Computed values

r2SCAN gives Nb3B4H4 (space group Cmmm) (no spin) a formation energy from the elements of -0.4 eV/atom. HSE06 gives rhombohedral CsTl4F5 (space group R-3m, no. 166) a formation energy from the elements of -1.9 eV/atom. r2SCAN+rVV10 gives trigonal TlY2O3Cl3 (space group P-3m1, no. 164) a formation energy from the elements of -2.6 eV/atom. r2SCAN+rVV10 predicts that triclinic RbK2As7 (space group P1, no. 1) has a formation energy from the elements of -0.4 eV/atom.